DFT results

PBE predicts that Li$_{4}$Cl$_{3}$F (Pm$\bar{3}$m) (remark: doubtful: the cell and its end members may not have kept one structure) has an enthalpy of mixing ΔH$_{mix}$ from the Fm$\bar{3}$m end members LiF and LiCl of 104.9 meV/atom. PBEsol+D3 predicts that Li$_{2}$ClF (P4/mmm) (remark: doubtful: it includes the strain energy of another functional's geometry) has an enthalpy of mixing ΔH$_{mix}$ from the Fm$\bar{3}$m end members LiF and LiCl of 188.5 meV/atom. r2SCAN gives Li$_{4}$ClF$_{3}$ (Pm$\bar{3}$m) (remark: doubtful: the cell and its end members may not have kept one structure) an enthalpy of mixing ΔH$_{mix}$ from the Fm$\bar{3}$m end members LiF and LiCl of 181.3 meV/atom.